First-principles data

[r2SCAN] NbLi4KO5 in P-1, T/K = 600: frequency ω at which the normalized cumulative κL of 100 nm grains reaches 50% = 70 cm⁻¹, frequency ω at which the normalized cumulative κL of 100 nm grains reaches 90% = 371 cm⁻¹
[r2SCAN] MgS in R3m, at 300 K: frequency ω at which the normalized cumulative κL of 100 nm grains reaches 50% = 117 cm⁻¹, frequency ω at which the normalized cumulative κL of 100 nm grains reaches 90% = 211 cm⁻¹
[r2SCAN] ZnMgO2 in P3m1, T/K = 600: frequency ω at which the normalized cumulative κL of 100 nm grains reaches 50% = 134 cm⁻¹, frequency ω at which the normalized cumulative κL of 100 nm grains reaches 90% = 405 cm⁻¹
[r2SCAN] paracelsian-type Ga2SrSi2O8, T/K = 300: frequency ω at which the normalized cumulative κL of 100 nm grains reaches 50% = 55 cm⁻¹, frequency ω at which the normalized cumulative κL of 100 nm grains reaches 90% = 163 cm⁻¹
[r2SCAN] RuLi3O4 in P2/c, T/K = 300: frequency ω at which the normalized cumulative κL of 100 nm grains reaches 50% = 91 cm⁻¹, frequency ω at which the normalized cumulative κL of 100 nm grains reaches 90% = 387 cm⁻¹
[r2SCAN] Y2Si2O7 in Pnma, T/K = 300: frequency ω at which the normalized cumulative κL of 100 nm grains reaches 50% = 80 cm⁻¹, frequency ω at which the normalized cumulative κL of 100 nm grains reaches 90% = 192 cm⁻¹
[r2SCAN] ZrGeO4 in I41/amd, at 600 K: frequency ω at which the normalized cumulative κL of 100 nm grains reaches 50% = 115 cm⁻¹, frequency ω at which the normalized cumulative κL of 100 nm grains reaches 90% = 316 cm⁻¹
[r2SCAN+U] AlFeCu2O4 in P-3m1, T/K = 600: frequency ω at which the normalized cumulative κL of 100 nm grains reaches 50% = 141 cm⁻¹, frequency ω at which the normalized cumulative κL of 100 nm grains reaches 90% = 383 cm⁻¹